Task: estimate the PW91 result for Ba2CuTe3 (space group P-6).
Answer: ΔHf -0.84 eV atom⁻¹

Task: estimate the r2SCAN result for hexagonal NiCu9 (space group P-6m2).
Answer: ΔHf 0.01 eV atom⁻¹

Q: What does LAK give for orthorhombic WTa3N2 (space group Imm2)?
A: The ΔHf is -0.70 eV atom⁻¹.

Q: What does PBE give for tetragonal LiLaHfZrO6 (space group I-4)?
A: The ΔHf is -3.20 eV atom⁻¹.

Q: What does PBEsol give for trigonal KMgLuH6 (space group P3m1)?
A: The ΔHf is -0.24 eV atom⁻¹.

Task: estimate the PBE result for orthorhombic NiNbPAs (space group Pnma).
Answer: ΔHf -0.57 eV atom⁻¹

Task: estimate the PBE+rVV10L result for orthorhombic VCr3C4 (space group Pmmm) (remark: doubtful: it includes the strain energy of another functional's geometry).
Answer: ΔHf -0.03 eV atom⁻¹

Q: What does RPBE give for monoclinic Ge11Sn (space group Cm) (remark: doubtful: it includes the strain energy of another functional's geometry)?
A: The ΔHf is 0.03 eV atom⁻¹.